NiCu4 in I4/m was studied in r²SCAN+rVV10, where its V/N equals 11.0 Å³ per atom.
Within LDA, Sn$_3$Ge$_2$S$_{10}$ in P-3m1 is found to have an enthalpy of formation of -0.45 eV atom⁻¹.
Within HSE06, ScZr$_3$C in Pm-3m (on the lattice of ScZr3O) is found to have a calculated E$_g$ of 0.00 eV.
Within PBEsol, Sc2B3C in Imm2 is found to have a frequency of the lowest Γ-point optical mode (negative values denote imaginary frequencies) of 293.3 cm^-1.